Crystal, Space group, Case, Method, Remark, Result
W₄MoSi₁₀, "C2/m, no. 12", -, DFT-PBEsol, -, DOS within ~0.4 eV of EF 0.124 states/eV per atom
HfTi₃Zn₈, "P3m1, no. 156", "neutral Zn vacancy (V_Zn) (site 3 of 4), supercell of 36 atoms", DFT-r2SCAN, -, DOS within ~0.4 eV of EF 0.462 states/eV per atom; near-EF spin polarization -1.86 %; total magnetization of the cell 16.55 Bohr magnetons; highest spin magnetic moment among all atomic sites 1.478 Bohr magnetons
Pt₄In₇Fe, "Fd3̄m, no. 227", widely separated impurity pair, DFT-r2SCAN, -, DOS within ~0.4 eV of EF 0.420 states/eV per atom; total magnetization of the cell 6.288 Bohr magnetons; highest spin magnetic moment among all atomic sites 3.402 Bohr magnetons
Tb₃Y₂Ru₂O₁₂, "C2/m, no. 12", -, HISS, -, net magnetic moment μ 1.1 Bohr magnetons per atom
YTlSeTe, P-6m2, "neutral Se interstitial, 32-atom cell, from the pure elements", DFT-r2SCAN, -, ΔEf 0.5 eV
A15 Nb₃Te, -, "Se substituting for Te (Se_Te), 1 in every 8 substituted", DFT-r2SCAN, -, DOS within ~0.4 eV of EF 0.492 states/eV per atom
SrNiSi₂ (101̄0), "R3̄m, no. 166", 4.5 Å thick film, r2SCAN+rVV10, -, electron work function 3.4 eV
Al3B2As5, Imm2, "(100) surface, 7.4 Å film", DFT-HSE06, -, specific surface energy 0.8 J/m^2
Ag₂SnSe₃, "Cmc2₁, no. 36", -, HLE16, -, effective mass of electrons 0.18 m₀
La₉AlSn₂, "P4/mmm, no. 123", "Sb substituting for Sn (Sb_Sn), 1 in every 4 substituted", r2SCAN+SOC, -, DOS within ~0.4 eV of EF 1.157 states/eV per atom
Cr4Ni, Fmmm, "(001) surface, 9.9 Å film", MEAM (force field), -, specific surface energy 2.3 J/m^2
NiPSe₃ (nickel phosphorus triselenide), "C2/m, no. 12", "nanosheet, 1 layer thick", GAM, not the ground state; doubtful: it includes the strain energy of another functional's geometry, formation energy from the elements 0.0 eV per atom
Ba₂Cu₄GeSb₃, "C222, no. 21", "Bi substituting for Sb (Bi_Sb) (4-fold site), 1 in every 9 substituted", DFT-HSE06, -, substitution energy 0.4 eV
La2PdNiSb2, P-6m2, -, DFT-r2SCAN, -, calculated band-gap energy 0.0 eV
Cd3Hg3S4Te2, P3m1, "neutral S vacancy (site 1 of 4), 48-atom cell", DFT-HSE06, -, calculated largest energy gap near the Fermi level 0.267 eV; calculated gap between the highest occupied and lowest unoccupied levels 0.267 eV
Cs₂RbScF₆ (110), "Fm3̄m, no. 225", 6.6 Å thick film, DFT-HSE06, -, VBM depth below vacuum 8.2 eV
Co3Si2, P-3m1, -, DFT-PBEsol, -, DOS within ~0.2 eV of EF 0.393 states/eV per atom
Ba₃NF₃, "P2₁/m, no. 11", -, DFT (LDA), -, calculated band-gap energy 1.3 eV
V3B2, P4/mbm, "Sb substituting for V (12-fold site), 1 in 18", DFT-r2SCAN, -, substitution energy 2.9 eV
NaIrS₂, "P3̄m1, no. 164", -, optPBE-vdW, -, calculated largest energy gap near the Fermi level 1.072 eV; calculated gap between the highest occupied and lowest unoccupied levels 1.072 eV
SrCa₈Sb₆, "R3̄, no. 148", "neutral Sb vacancy (V_Sb), supercell of 30 atoms", DFT-HSE06, -, average outward breathing displacement of the defect's nearest neighbours -0.012 angstrom; max. displacement of host atoms 0.284 angstrom
PdAg₅ (100), "Cmmm, no. 65", 4.0 Å thick film, DFT-r2SCAN, -, mean nearest-neighbour (NN) spacing 2.770 angstrom; geometric slab thickness excluding atomic radii 2.441 angstrom; shortest nearest-neighbor distance 2.756 angstrom
Sc₂S₂Se, "Immm, no. 71", -, DFT (LDA), -, effective mass of electrons 0.45 m₀
NpIrSn (101̄0), "P6̄2m, no. 189", 6.3 Å thick film, PBEsol+SOC, -, net magnetic moment μ 1.1 Bohr magnetons per atom